Within HSE06 on r2SCAN geometries, an In atom (with a share of the trapped electrons; neighbours O at 2.14, 2.25, 2.26 and 2.27 Å; nearest metal In at 3.03 Å; 3.35 Å from the defect) at interstitial H (charge -1; as a hydroxyl; nearest metals Zn at 2.5 Å, In at 2.6 Å, In at 2.6 Å, In at 2.7 Å and In at 3.1 Å) in amorphous indium-zinc oxide (5:1 In:Zn) (remark: such values missed their lab check, which had only other elements; a learned potential made the glass; it may ionize in a larger cell; metals trap two of the electrons, and in HSE06 such forms are almost never as stable as charge +1; includes a lasting rearrangement of the glass) is found to have a QCC C_Q for In-115 of -169 MHz and a ηQ of 0.39.